Computed values

Q: What does BLYP give for ordered Na1.5Li0.5Se (P-4m2)?
A: The mean atomic volume is 25.4 A^3/atom.

Task: estimate the PET-OMat-S (machine-learned potential) result for ordered In0.75Ga0.25N (R3m).
Answer: mean atomic volume 15.0 A^3/atom